Calculated properties

At the r2SCAN meta-GGA level, MnFe2Pd6 in C2/m shows a field gradient Vzz (Mn) of -2.68 ×10²¹ V/m², a field gradient's asymmetry (Mn) of 0.19, a quadrupole coupling size (Mn) of 21.4 MHz, a highest NQR line (Mn) of 6.37 MHz, a field gradient Vzz (Fe) of -0.96 ×10²¹ V/m² and a field gradient's asymmetry (Fe) of 0.70.
According to r2SCAN+U+rVV10, Na2Ni(C5O5)2·6H2O in P-1 has a field gradient Vzz (Na) of -0.65 ×10²¹ V/m², a field gradient's asymmetry (Na) of 0.38, a quadrupole coupling size (Na) of 1.63 MHz, a highest NQR line (Na) of 0.836 MHz, a field gradient Vzz (Ni) of -4.63 ×10²¹ V/m² and a field gradient's asymmetry (Ni) of 0.83.
According to r2SCAN+rVV10, RhRb$_{4}$SbCl$_{12}$ in P4/mmm has a field gradient Vzz (Rb) of -1.74 ×10²¹ V/m², a field gradient's asymmetry (Rb) of 0.31, a quadrupole coupling size (Rb) of 5.63 MHz, a highest NQR line (Rb) of 2.86 MHz, a field gradient Vzz (Rh) of 0.73 ×10²¹ V/m² and a field gradient's asymmetry (Rh) of 0.00.
According to r2SCAN+rVV10, Cs3NaU2S6 in C2/m has a field gradient Vzz (Na) of 0.42 ×10²¹ V/m², a field gradient's asymmetry (Na) of 0.39, a quadrupole coupling size (Na) of 1.05 MHz and a highest NQR line (Na) of 0.539 MHz.
At the r2SCAN+rVV10 level, BaYPdTe3 in Cmcm shows a field gradient Vzz (Pd) of -3.87 ×10²¹ V/m², a field gradient's asymmetry (Pd) of 0.09, a quadrupole coupling size (Pd) of 61.8 MHz and a highest NQR line (Pd) of 18.5 MHz.
According to r2SCAN meta-GGA, Au$_{2}$Mg$_{4}$Ba in P4$_{2}$/mnm has a field gradient Vzz (Ba) of -3.45 ×10²¹ V/m², a field gradient's asymmetry (Ba) of 0.15, a quadrupole coupling size (Ba) of 19.7 MHz, a highest NQR line (Ba) of 9.87 MHz, a field gradient Vzz (Mg) of 1.05 ×10²¹ V/m² and a field gradient's asymmetry (Mg) of 0.71.
At the r2SCAN+U level, MnSb$_{2}$O$_{6}$ in P-31m shows a field gradient Vzz (Mn) of -0.084 ×10²¹ V/m², a field gradient's asymmetry (Mn) of 0.00, a quadrupole coupling size (Mn) of 0.670 MHz, a highest NQR line (Mn) of 0.201 MHz, a field gradient Vzz (Sb) of 5.92 ×10²¹ V/m² and a field gradient's asymmetry (Sb) of 0.00.
According to r2SCAN meta-GGA, PtNiFeTi in Pmmm has a field gradient Vzz (Ni) of 0.70 ×10²¹ V/m², a field gradient's asymmetry (Ni) of 0.50, a quadrupole coupling size (Ni) of 2.75 MHz and a highest NQR line (Ni) of 1.43 MHz.